Formula; System; Functional; Remark; Result
bare TiN(100); "tricarbonyl(trimethylenemethane)ruthenium adsorbed on a full inhibitor layer of p-toluidine (bound by toluidine → C7H8N* + ½ H2; 5.6 per nm²), less one molecule per cell,, 1.78 nm² cell"; r2SCAN+rVV10; its electronic state is in doubt; "smallest separation between an C atom of the molecule and an H atom of an inhibitor 2.51 angstrom; Δz of the precursor's Ru from the undisturbed layer's top heavy atom, positive above it 3.1 angstrom; total Bader charge of the adsorbed molecule 0.00 e"
bare Pt(111) slab; "tricarbonyl(trimethylenemethane)ruthenium adsorbed on a full inhibitor layer of acetic acid (bound by AcOH → C2H3O2* + ½ H2; 7.2 per nm²), less one molecule per cell,, lateral cell area: 1.67 nm²"; r2SCAN+rVV10; -; "smallest separation between an C atom of the molecule and an H atom of an inhibitor 2.72 angstrom; total Bader charge of the adsorbed molecule -0.01 e"
bare Ru(0001); "Si(NCO)4 adsorbed on a full inhibitor layer of (dimethylamino)trimethylsilane (bound by SiMe3(NMe2) → SiC5H14N* + ½ H2; 1.9 per nm²), 1.57 nm² cell"; r2SCAN+rVV10; -; "smallest separation between an C atom of the molecule and an H atom of an inhibitor 2.69 angstrom; Δz of the precursor's Si from the undisturbed layer's top heavy atom, positive above it 2.4 angstrom; total Bader charge of the adsorbed molecule -0.04 e"
bare W(110) slab; "methoxo(methyl)bis(methylcyclopentadienyl)hafnium adsorbed on a full inhibitor layer of butanethiol (bound by BuSH → C4H9S* + ½ H2; 6.1 per nm²), lateral cell area: 1.48 nm²"; r2SCAN+rVV10; -; "smallest separation between an C atom of the molecule and an H atom of an inhibitor 2.75 angstrom; Δz of the precursor's Hf from the undisturbed layer's top heavy atom, positive above it 4.2 angstrom; total Bader charge of the adsorbed molecule 0.00 e"
(101)-oriented α-cristobalite SiO2 with single ≡Si–OH groups at a surface concentration of 4.9 nm⁻²; "tricarbonyl(trimethylenemethane)ruthenium adsorbed on a full inhibitor layer of (dimethylamino)trimethylsilane (bound by SiMe3(NMe2) + H* → SiC3H9* + C2H7N; 2.5 per nm²), lateral cell area: 1.63 nm²"; r2SCAN+rVV10; -; "smallest separation between an C atom of the molecule and an H atom of an inhibitor 2.73 angstrom; Δz of the precursor's Ru from the undisturbed layer's top heavy atom, positive above it 2.4 angstrom; total Bader charge of the adsorbed molecule -0.01 e"
bare Cu(111) slab; "(cyclopentadienyl)trimethoxohafnium adsorbed on a full inhibitor layer of acetic acid (bound by AcOH → C2H3O2* + ½ H2; 6.7 per nm²), lateral cell area: 1.48 nm²"; r2SCAN+rVV10; -; "smallest separation between an C atom of the molecule and an H atom of an inhibitor 2.59 angstrom; Δz of the precursor's Hf from the undisturbed layer's top heavy atom, positive above it 3.6 angstrom; total Bader charge of the adsorbed molecule 0.00 e"
a-Al2O3 slab with 7.2 surface OH per nm²; "Mo(CO)6 adsorbed on a full inhibitor layer of trimethoxy(phenyl)silane (bound by SiPh(OMe)3 + H* → SiC8H11O2* + CH4O; 1.8 per nm²), lateral cell area: 1.11 nm²"; r2SCAN+rVV10; "one patch of a glass that a learned potential made; the slab has a lower form"; "smallest separation between an C atom of the molecule and an H atom of an inhibitor 2.63 angstrom; Δz of the precursor's Mo from the undisturbed layer's top heavy atom, positive above it 1.2 angstrom; total Bader charge of the adsorbed molecule -0.03 e"
a-HfO2 slab with 6.7 surface OH per nm²; "tricarbonyl(trimethylenemethane)ruthenium adsorbed on a full inhibitor layer of ethanol (bound by EtOH + OH* → C2H5O* + H2O; 5.9 per nm²), lateral cell area: 1.19 nm²"; r2SCAN+rVV10; one patch of a glass that a learned potential made; "smallest separation between an C atom of the molecule and an H atom of an inhibitor 2.65 angstrom; Δz of the precursor's Ru from the undisturbed layer's top heavy atom, positive above it 0.8 angstrom; total Bader charge of the adsorbed molecule 0.00 e"